First-principles data

r²SCAN+rVV10 with HSE06 band edges gives a Cd (10-10)/YInO3 (11-20) Schottky contact (remark: this method failed a lab check: a barrier's change between two metals on one substrate) a Φ_Bn of 0.270 eV and a Φ_Bp of 3.30 eV. r²SCAN+rVV10 with HSE06 band edges gives a ZrMo2 (110)/rhombohedral LaAlO3 (10-14) Schottky contact (remark: this method failed a lab check: a barrier's change between two metals on one substrate) a Φ_Bn of 1.13 eV and a Φ_Bp of 4.11 eV. r²SCAN+rVV10 with HSE06 band edges predicts that P4/mmm MnPt(101) on P63/mmc MoS2(0001) (remark: this method failed a lab check: a barrier's change between two metals on one substrate) has a Φ_Bn of 0.626 eV and a Φ_Bp of 0.820 eV. r²SCAN+rVV10 with HSE06 band edges predicts that a Ta5Si3 (110)/AlAsO4 (01-12) Schottky contact (remark: this method failed a lab check: a barrier's change between two metals on one substrate) has a Φ_Bn of 1.37 eV and a Φ_Bp of 4.86 eV. r²SCAN with HSE06 band edges predicts that TiSi2 on a GaSb (110) substrate (remark: this method failed a lab check: a barrier's change between two contacts on one III–V crystal; this method failed a lab check: a barrier's change between two nitrides or other such compounds on Si or Ge) has a Φ_Bn of 0.332 eV and a Φ_Bp of 0.206 eV. r²SCAN+rVV10 with HSE06 band edges predicts that an Al (100)/CaHCl (001) Schottky contact (remark: this method failed a lab check: a barrier's change between two metals on one substrate) has a Φ_Bn of 1.99 eV and a Φ_Bp of 2.93 eV. r²SCAN with hybrid band edges gives amorphous Ta2O5 on GaN (remark: a learned potential made the glass; this method failed a lab check: barrier for electrons) an electron tunneling barrier of 1.35 eV. r²SCAN+rVV10 with HSE06 band edges gives Ta2Se/1L WSi2N4 (remark: this method failed a lab check: a barrier's change between two contacts, against spectra) a Φ_Bn of 0.887 eV and a Φ_Bp of 1.81 eV. r²SCAN with HSE06 band edges gives Pd2Si on Ga2AsSb(001) (remark: this method failed a lab check: a barrier's change between two contacts on one III–V crystal; this method failed a lab check: a barrier's change between two nitrides or other such compounds on Si or Ge) a Φ_Bn of 0.156 eV and a Φ_Bp of 0.255 eV. r²SCAN+rVV10 with HSE06 band edges gives I41md TaAs(103) on C2/m Al2O3(100) (remark: this method failed a lab check: a barrier's change between two metals on one substrate) a Φ_Bn of 3.42 eV and a Φ_Bp of 3.21 eV. r²SCAN+rVV10 with HSE06 band edges gives a Cu (110)/ZnPtF6 (01-12) Schottky contact (remark: this method failed a lab check: a barrier's change between two metals on one substrate) a Φ_Bn of 0.854 eV and a Φ_Bp of 3.41 eV. r²SCAN+rVV10 with HSE06 band edges gives a Fe3Si (111)/AgScSe2 (0001) Schottky contact (remark: this method failed a lab check: a barrier's change between two metals on one substrate) a Φ_Bn of 0.239 eV and a Φ_Bp of 1.11 eV. r²SCAN with hybrid band edges predicts that the Hf2Ta2O9–4H-SiC interface (remark: a learned potential made the glass; this method failed a lab check: barrier for electrons) has an electron tunneling barrier of 0.532 eV. r²SCAN+rVV10 with HSE06 band edges predicts that a ScPt3 (100)/CaZn2P2 (10-11) Schottky contact (remark: this method failed a lab check: a barrier's change between two metals on one substrate) has a Φ_Bn of 1.03 eV and a Φ_Bp of 0.463 eV. r²SCAN with HSE06 band edges predicts that Os on InGaP2(110) (remark: this method failed a lab check: a barrier's change between two contacts on one III–V crystal; this method failed a lab check: a barrier's change between two nitrides or other such compounds on Si or Ge) has a Φ_Bn of 0.429 eV and a Φ_Bp of 1.30 eV. r²SCAN with HSE06 band edges predicts that Lu3Si5 on a SiGe (001) substrate has a Φ_Bn of 0.252 eV and a Φ_Bp of 0.782 eV. r²SCAN with hybrid band edges predicts that the Y0.7Ti0.3O1.65–GaN interface (remark: a learned potential made the glass; this method failed a lab check: barrier for electrons) has an electron tunneling barrier of 1.31 eV. r²SCAN+rVV10 with HSE06 band edges gives a TaO2 (101)/Xe (111) Schottky contact (remark: this method failed a lab check: a barrier's change between two metals on one substrate) a Φ_Bn of 1.85 eV and a Φ_Bp of 5.12 eV. r²SCAN+rVV10 with HSE06 band edges predicts that Cmcm V2B3(010) on Pnnm FeAs2(101) (remark: this method failed a lab check: a barrier's change between two metals on one substrate) has a Φ_Bn of 0.542 eV and a Φ_Bp of 0.782 eV. r²SCAN+rVV10 with HSE06 band edges gives a Bi4Se3 (0001)/BeO (10-10) Schottky contact (remark: this method failed a lab check: a barrier's change between two metals on one substrate) a Φ_Bn of 5.36 eV and a Φ_Bp of 4.24 eV. r²SCAN+rVV10 with HSE06 band edges predicts that a Mg (10-10)/ferroelectric orthorhombic ZrO2 (100) Schottky contact (remark: this method failed a lab check: a barrier's change between two metals on one substrate) has a Φ_Bn of 0.801 eV and a Φ_Bp of 4.70 eV. Experiment gives Mg on ZrO2 a Schottky barrier for electrons of 2.6 eV (ALD film on (100) Si, internal photoemission). r²SCAN+rVV10 with HSE06 band edges gives Pm-3m Ni3Si(100) on Fm-3m CaO(100) (remark: this method failed a lab check: a barrier's change between two metals on one substrate) a Φ_Bn of 1.92 eV and a Φ_Bp of 3.39 eV. r²SCAN with HSE06 band edges predicts that NiSi on Si(111) (remark: this method failed a lab check: a barrier's change on adding atoms) has a Φ_Bn of 0.597 eV and a Φ_Bp of 0.522 eV. In experiments on NiSi on Si, the Schottky barrier for electrons is 0.67 eV (without dopant segregation) and the Schottky barrier for holes is 0.4 eV (p-type Si, infrared detector diode). r²SCAN with HSE06 band edges predicts that Yb3Ge5 on an AlGaAs2 (001) substrate (remark: this method failed a lab check: a barrier's change between two contacts on one III–V crystal; this method failed a lab check: a barrier's change between two nitrides or other such compounds on Si or Ge) has a Φ_Bn of 0.586 eV and a Φ_Bp of 1.15 eV. r²SCAN+rVV10 with HSE06 band edges predicts that a Cu (110)/InGaP2 (100) [zincblende (110)] Schottky contact, fit 2 (remark: this method failed a lab check: a barrier's change between two metals on one substrate) has a Φ_Bn of 1.01 eV and a Φ_Bp of 0.769 eV. r²SCAN+rVV10 with HSE06 band edges predicts that a RhSi (111)/NiBr2 (0001) Schottky contact (remark: this method failed a lab check: a barrier's change between two metals on one substrate) has a Φ_Bn of 1.08 eV and a Φ_Bp of 2.20 eV. r²SCAN with HSE06 band edges gives TiAl on an InAs (001) substrate (remark: this method failed a lab check: a barrier's change between two contacts on one III–V crystal; this method failed a lab check: a barrier's change between two nitrides or other such compounds on Si or Ge) a Φ_Bn of -0.520 eV and a Φ_Bp of 0.769 eV. r²SCAN+rVV10 with HSE06 band edges gives a Ho (0001)/Ba3V2O8 (0001) Schottky contact (remark: this method failed a lab check: a barrier's change between two metals on one substrate; 4f levels left out) a Φ_Bn of 0.485 eV and a Φ_Bp of 4.86 eV. r²SCAN+rVV10 with HSE06 band edges gives a ZrMo2 (111)/RuAl2 (001) Schottky contact (remark: this method failed a lab check: a barrier's change between two metals on one substrate) a Φ_Bn of 0.783 eV and a Φ_Bp of -0.190 eV. r²SCAN+rVV10 with HSE06 band edges gives a Pb (100)/SrTiO3 (100) Schottky contact (remark: this method failed a lab check: a barrier's change between two metals on one substrate) a Φ_Bn of 0.275 eV and a Φ_Bp of 3.06 eV. r²SCAN+rVV10 with HSE06 band edges gives Pm-3m FeRh(111) on R-3m GaGeTe(0001) (remark: this method failed a lab check: a barrier's change between two metals on one substrate) a Φ_Bn of 0.363 eV and a Φ_Bp of 0.441 eV. r²SCAN+rVV10 with HSE06 band edges gives an Ir2Si (100)/In4Se3 (100) Schottky contact (remark: this method failed a lab check: a barrier's change between two metals on one substrate) a Φ_Bn of -0.193 eV and a Φ_Bp of 0.816 eV.